DFT results

low-density amorphous InGaZnO4 (4.75 g/cm³), O atom (of a hydroxyl; neighbours In at 2.20 Å (which has 4 O), In at 2.25 Å (5 O), In at 2.34 Å (6 O); H at 0.972 Å; 0.97 Å from the defect) at interstitial H (charge +1; as a hydroxyl; nearest metals In at 2.5 Å, In at 2.6 Å, In at 2.7 Å, Zn at 2.9 Å and Ga at 3.2 Å); LAK on r²SCAN geometries (remark: such values missed their lab check; a learned potential made the glass); C_Q(¹⁷O) -6.61 MHz; EFG asymmetry parameter η 0.44
SiO2 (amorphous, 4.1 surface OH per nm²), Si atom (in a molecule with no bond to the surface; bonded to 2 H and 2 N) of intact adsorbed SiH2(NEt2)2, 0.69 nm⁻² coverage; HSE06 ΔSCF on r²SCAN+rVV10 geometries (remark: not checked against measurements; one small patch, and a learned potential made the glass; the surface is metastable, as it has a lower form); core-level Si 2p3/2 binding-energy shift (relative to Si bonded to 2 H and 2 N in gaseous SiH2(NEt2)2) 0.19 eV